First-principles data

At the r2SCAN+rVV10 level, BaCrP in P4/nmm, no. 129 shows an enthalpy of formation of -0.8 eV atom⁻¹.
According to r2SCAN+rVV10, Zn₂Be₈PoTe₉ in Pm, no. 6 has an enthalpy of formation of -0.4 eV atom⁻¹.
According to r2SCAN+rVV10, K₂Ba₃Hf₂O₅ClF₅ in P4/nmm, no. 129 has an enthalpy of formation of -3.7 eV atom⁻¹.
According to r²SCAN, Cs₂LiPO₄ in Cmc2₁, no. 36 has an enthalpy of formation of -2.4 eV atom⁻¹.
According to r²SCAN, Na3SF in Im-3 has an enthalpy of formation of -1.9 eV atom⁻¹.
According to r²SCAN, antiperovskite Fe₃PdN has an enthalpy of formation of -0.1 eV atom⁻¹.
According to r²SCAN, Sc2TaNbSi4O16 in P-4m2 has an enthalpy of formation of -3.2 eV atom⁻¹.
At the r2SCAN+rVV10 level, Ruddlesden-Popper Ba₃Zr₂S₇ in P4₂/mnm, no. 136 shows an enthalpy of formation of -2.2 eV atom⁻¹.
At the r2SCAN+U level, SmCoO₃ (samarium cobaltite) in R3̄c, no. 167 (spin-restricted) shows an enthalpy of formation of -2.5 eV atom⁻¹.
At the r²SCAN level, LiMg₂Al₂NbSi₂O₁₂ in P2₁, no. 4 shows an enthalpy of formation of -3.0 eV atom⁻¹.
At the r²SCAN level, Hf2Ta5Fe6 in R-3m shows an enthalpy of formation of -0.1 eV atom⁻¹.
According to r²SCAN, Tc₃Pt in P6₃/mmc, no. 194 has an enthalpy of formation of -0.3 eV atom⁻¹.
At the r²SCAN level, Bi₂Ge₂S₅ in Pnma, no. 62 shows an enthalpy of formation of -0.3 eV atom⁻¹.
According to r²SCAN, PaPdIn₅ in P4/mmm, no. 123 has an enthalpy of formation of -0.4 eV atom⁻¹.
At the r²SCAN level, RbLaZnTe₃ in Cmcm, no. 63 shows an enthalpy of formation of -1.4 eV atom⁻¹.
According to r2SCAN+U, Ca₄VO₅ in I4/m, no. 87 has an enthalpy of formation of -3.0 eV atom⁻¹.